Calculated properties

compound & case & theory & remark & result \\
\hline
gaseous AsH2(NHtBu) & name: (tert-butylamino)arsine & G0W0@ωB97X-D3(BJ)//ωB97X-D3(BJ) & - & vertical ionization energy from occupied level 1 (counted from the HOMO, degenerate levels as one) 9.0 eV; vertical ionization energy from occupied level 2 (counted from the HOMO, degenerate levels as one) 9.7 eV; vertical ionization energy from occupied level 3 (counted from the HOMO, degenerate levels as one) 11.6 eV; vertical ionization energy from occupied level 4 (counted from the HOMO, degenerate levels as one) 12.1 eV; vertical ionization energy from occupied level 5 (counted from the HOMO, degenerate levels as one) 12.7 eV; vertical ionization energy from occupied level 6 (counted from the HOMO, degenerate levels as one) 12.9 eV \\
gaseous W(O)Et4 & name: tetraethyloxotungsten & G0W0@ωB97X-D3(BJ)//ωB97X-D3(BJ) & not checked against measurements & vertical ionization energy from occupied level 1 (counted from the HOMO, degenerate levels as one) 8.7 eV; vertical ionization energy from occupied level 2 (counted from the HOMO, degenerate levels as one) 9.0 eV; vertical ionization energy from occupied level 3 (counted from the HOMO, degenerate levels as one) 10.3 eV; vertical ionization energy from occupied level 4 (counted from the HOMO, degenerate levels as one) 10.7 eV; vertical ionization energy from occupied level 5 (counted from the HOMO, degenerate levels as one) 11.7 eV; vertical ionization energy from occupied level 6 (counted from the HOMO, degenerate levels as one) 11.8 eV \\
gaseous Rh(O2CH)3 & name: tris(formato)rhodium & G0W0@ωB97X-D3(BJ)//ωB97X-D3(BJ) & not checked against measurements & vertical ionization energy from occupied level 1 (counted from the HOMO, degenerate levels as one) 10.1 eV; vertical ionization energy from occupied level 2 (counted from the HOMO, degenerate levels as one) 10.5 eV; vertical ionization energy from occupied level 3 (counted from the HOMO, degenerate levels as one) 11.6 eV; vertical ionization energy from occupied level 4 (counted from the HOMO, degenerate levels as one) 12.0 eV; vertical ionization energy from occupied level 5 (counted from the HOMO, degenerate levels as one) 12.7 eV; vertical ionization energy from occupied level 6 (counted from the HOMO, degenerate levels as one) 13.4 eV \\
gaseous CuCl & name: copper monochloride & G0W0@ωB97X-D3(BJ)//ωB97X-D3(BJ) & not checked against measurements & vertical ionization energy from occupied level 1 (counted from the HOMO, degenerate levels as one) 10.0 eV; vertical ionization energy from occupied level 2 (counted from the HOMO, degenerate levels as one) 10.2 eV; vertical ionization energy from occupied level 3 (counted from the HOMO, degenerate levels as one) 11.3 eV; vertical ionization energy from occupied level 4 (counted from the HOMO, degenerate levels as one) 11.9 eV; vertical ionization energy from occupied level 5 (counted from the HOMO, degenerate levels as one) 12.5 eV; vertical ionization energy from occupied level 6 (counted from the HOMO, degenerate levels as one) 23.2 eV \\
gaseous SiF3(NHMe) & name: trifluoro(methylamino)silane & G0W0@ωB97X-D3(BJ)//ωB97X-D3(BJ) & - & vertical ionization energy from occupied level 1 (counted from the HOMO, degenerate levels as one) 10.5 eV; vertical ionization energy from occupied level 2 (counted from the HOMO, degenerate levels as one) 14.1 eV; vertical ionization energy from occupied level 3 (counted from the HOMO, degenerate levels as one) 15.4 eV; vertical ionization energy from occupied level 4 (counted from the HOMO, degenerate levels as one) 15.7 eV; vertical ionization energy from occupied level 5 (counted from the HOMO, degenerate levels as one) 16.0 eV; vertical ionization energy from occupied level 6 (counted from the HOMO, degenerate levels as one) 16.6 eV \\
gaseous TaHCl & name: chlorohydridotantalum & G0W0@ωB97X-D3(BJ)//ωB97X-D3(BJ) & not checked against measurements; a ground state's spin is unsure & vertical ionization energy from occupied level 1 (counted from the HOMO, degenerate levels as one) 7.7 eV; vertical ionization energy from occupied level 2 (counted from the HOMO, degenerate levels as one) 8.6 eV; vertical ionization energy from occupied level 3 (counted from the HOMO, degenerate levels as one) 10.9 eV; vertical ionization energy from occupied level 4 (counted from the HOMO, degenerate levels as one) 11.1 eV; vertical ionization energy from occupied level 5 (counted from the HOMO, degenerate levels as one) 12.3 eV; vertical ionization energy from occupied level 6 (counted from the HOMO, degenerate levels as one) 13.5 eV \\
gaseous GeMe(NH2)2 & name: diamido(methyl)germanium & G0W0@ωB97X-D3(BJ)//ωB97X-D3(BJ) & not checked against measurements & vertical ionization energy from occupied level 1 (counted from the HOMO, degenerate levels as one) 7.2 eV; vertical ionization energy from occupied level 2 (counted from the HOMO, degenerate levels as one) 9.5 eV; vertical ionization energy from occupied level 3 (counted from the HOMO, degenerate levels as one) 10.0 eV; vertical ionization energy from occupied level 4 (counted from the HOMO, degenerate levels as one) 10.3 eV; vertical ionization energy from occupied level 5 (counted from the HOMO, degenerate levels as one) 11.0 eV; vertical ionization energy from occupied level 6 (counted from the HOMO, degenerate levels as one) 11.3 eV \\
gaseous YCl3(NH3) & name: amminetrichloroyttrium & G0W0@ωB97X-D3(BJ)//ωB97X-D3(BJ) & not checked against measurements & vertical ionization energy from occupied level 1 (counted from the HOMO, degenerate levels as one) 11.1 eV; vertical ionization energy from occupied level 2 (counted from the HOMO, degenerate levels as one) 11.5 eV; vertical ionization energy from occupied level 3 (counted from the HOMO, degenerate levels as one) 12.0 eV; vertical ionization energy from occupied level 4 (counted from the HOMO, degenerate levels as one) 12.4 eV; vertical ionization energy from occupied level 5 (counted from the HOMO, degenerate levels as one) 14.4 eV; vertical ionization energy from occupied level 6 (counted from the HOMO, degenerate levels as one) 19.2 eV \\
gaseous Ta(O)Me & name: methyloxotantalum & G0W0@ωB97X-D3(BJ)//ωB97X-D3(BJ) & not checked against measurements; spin-contaminated & vertical ionization energy from occupied level 1 (counted from the HOMO, degenerate levels as one) 7.5 eV; vertical ionization energy from occupied level 2 (counted from the HOMO, degenerate levels as one) 11.0 eV; vertical ionization energy from occupied level 3 (counted from the HOMO, degenerate levels as one) 12.1 eV; vertical ionization energy from occupied level 4 (counted from the HOMO, degenerate levels as one) 12.4 eV; vertical ionization energy from occupied level 5 (counted from the HOMO, degenerate levels as one) 14.6 eV; vertical ionization energy from occupied level 6 (counted from the HOMO, degenerate levels as one) 22.3 eV \\
gaseous MeC≡CMe & name: 2-butyne & G0W0@ωB97X-D3(BJ)//ωB97X-D3(BJ) & - & vertical ionization energy from occupied level 1 (counted from the HOMO, degenerate levels as one) 9.8 eV; vertical ionization energy from occupied level 2 (counted from the HOMO, degenerate levels as one) 14.8 eV; vertical ionization energy from occupied level 3 (counted from the HOMO, degenerate levels as one) 14.9 eV; vertical ionization energy from occupied level 4 (counted from the HOMO, degenerate levels as one) 15.2 eV; vertical ionization energy from occupied level 5 (counted from the HOMO, degenerate levels as one) 16.3 eV \\
gaseous MoO2F2 & name: difluorodioxomolybdenum & G0W0@ωB97X-D3(BJ)//ωB97X-D3(BJ) & not checked against measurements & vertical ionization energy from occupied level 1 (counted from the HOMO, degenerate levels as one) 12.6 eV; vertical ionization energy from occupied level 2 (counted from the HOMO, degenerate levels as one) 13.7 eV; vertical ionization energy from occupied level 3 (counted from the HOMO, degenerate levels as one) 14.3 eV; vertical ionization energy from occupied level 4 (counted from the HOMO, degenerate levels as one) 14.9 eV; vertical ionization energy from occupied level 5 (counted from the HOMO, degenerate levels as one) 15.5 eV; vertical ionization energy from occupied level 6 (counted from the HOMO, degenerate levels as one) 15.8 eV \\
gaseous TaO(OMe)2 & name: dimethoxooxotantalum & G0W0@ωB97X-D3(BJ)//ωB97X-D3(BJ) & not checked against measurements & vertical ionization energy from occupied level 1 (counted from the HOMO, degenerate levels as one) 7.8 eV; vertical ionization energy from occupied level 2 (counted from the HOMO, degenerate levels as one) 11.1 eV; vertical ionization energy from occupied level 3 (counted from the HOMO, degenerate levels as one) 11.2 eV; vertical ionization energy from occupied level 4 (counted from the HOMO, degenerate levels as one) 11.8 eV; vertical ionization energy from occupied level 5 (counted from the HOMO, degenerate levels as one) 12.5 eV; vertical ionization energy from occupied level 6 (counted from the HOMO, degenerate levels as one) 15.9 eV \\
gaseous Co(CO)2(NO)(thf) & name: dicarbonyl(nitrosyl)(tetrahydrofuran)cobalt & G0W0@ωB97X-D3(BJ)//ωB97X-D3(BJ) & not checked against measurements; spin-contaminated & vertical ionization energy from occupied level 1 (counted from the HOMO, degenerate levels as one) 7.4 eV; vertical ionization energy from occupied level 2 (counted from the HOMO, degenerate levels as one) 7.6 eV; vertical ionization energy from occupied level 3 (counted from the HOMO, degenerate levels as one) 8.2 eV; vertical ionization energy from occupied level 4 (counted from the HOMO, degenerate levels as one) 8.5 eV; vertical ionization energy from occupied level 5 (counted from the HOMO, degenerate levels as one) 8.8 eV; vertical ionization energy from occupied level 6 (counted from the HOMO, degenerate levels as one) 9.3 eV \\
gaseous Al(NEtMe)3 & name: tris(ethylmethylamido)aluminium & G0W0@ωB97X-D3(BJ)//ωB97X-D3(BJ) & - & vertical ionization energy from occupied level 1 (counted from the HOMO, degenerate levels as one) 8.1 eV \\
gaseous AlH2(PH3) & name: dihydrido(phosphine)aluminium & G0W0@ωB97X-D3(BJ)//ωB97X-D3(BJ) & not checked against measurements & vertical ionization energy from occupied level 1 (counted from the HOMO, degenerate levels as one) 6.8 eV; vertical ionization energy from occupied level 2 (counted from the HOMO, degenerate levels as one) 10.4 eV; vertical ionization energy from occupied level 3 (counted from the HOMO, degenerate levels as one) 10.7 eV; vertical ionization energy from occupied level 4 (counted from the HOMO, degenerate levels as one) 11.2 eV; vertical ionization energy from occupied level 5 (counted from the HOMO, degenerate levels as one) 14.0 eV; vertical ionization energy from occupied level 6 (counted from the HOMO, degenerate levels as one) 14.5 eV \\
gaseous (CH2SiH2)2 & name: 1,3-disilacyclobutane & G0W0@ωB97X-D3(BJ)//ωB97X-D3(BJ) & - & vertical ionization energy from occupied level 1 (counted from the HOMO, degenerate levels as one) 10.1 eV; vertical ionization energy from occupied level 2 (counted from the HOMO, degenerate levels as one) 10.8 eV; vertical ionization energy from occupied level 3 (counted from the HOMO, degenerate levels as one) 11.3 eV; vertical ionization energy from occupied level 4 (counted from the HOMO, degenerate levels as one) 11.9 eV; vertical ionization energy from occupied level 5 (counted from the HOMO, degenerate levels as one) 12.4 eV; vertical ionization energy from occupied level 6 (counted from the HOMO, degenerate levels as one) 14.0 eV \\